tetragonal NiRh$_3$Zn$_4$ in P4/mmm, gallium substitutional on zinc (14-fold site), dopant: Ga, 12.5% by DFT (r2SCAN) → density of states N(E) averaged over approximately E$_F$ ± 0.4 eV 0.503 states/eV per atom